Simulation summary

Calculations on amorphous InGaZnO$_{4}$ (pristine, quenched model 2) with LAK ΔSCF on r2SCAN geometries (remark: such values missed their lab check; a learned potential made the glass) yield a mean O 1s − In 3d core-level binding energy difference minus that of crystalline In$_{2}$O$_{3}$ of -0.01 eV, a change in the site-averaged binding-energy spacing ΔE$_{B}$(O 1s − Ga 2p) on going from crystalline β-Ga$_{2}$O$_{3}$ to the sample of -0.43 eV and a mean O 1s − Zn 2p core-level binding energy difference minus that of crystalline ZnO of -0.51 eV.